Calculated properties

compound  space group  theory  result
InB5O8(OH)2  C2  r²SCAN  single-crystal elastic constant C46 -6.3 GPa
C₂₈H₂₆N₄S₄  P-1, no. 2  r2SCAN+rVV10  convex hull distance ΔE_hull 233 meV atom⁻¹; cohesive energy Ec 4.92 eV/atom; D_calc 1.46 g/cm³
YNi₂Ge  P6₃/mmc, no. 194  r²SCAN  avg. Bader charge (Y) 1.72 e; avg. Bader charge (Ni) -0.65 e; avg. Bader charge (Ge) -0.43 e
La₄SiAsTe₂  P2/m, no. 10  r2SCAN+rVV10  absorption cross section per particle volume (C_abs/V) for a small sphere immersed in water, 400 to 700 nm 11 μm²/μm³; absorption cross section per particle volume (C_abs/V) for a small sphere immersed in water, 700 to 1350 nm 6.0 μm²/μm³